At the DFT-r2SCAN level, Nd(IO3)3 [P2_1/c] shows a shear modulus of 24.6 GPa, a Young's modulus of 60.5 GPa, a Poisson ratio of 0.23, a density of 5.50 g/cm³, a hydrostatic bulk modulus of 35.8 GPa and a universal anisotropy index of 0.65. Experiment gives Nd(IO3)3 (phase not stated) a density of 5.44 g/cm³ (calculated X-ray density).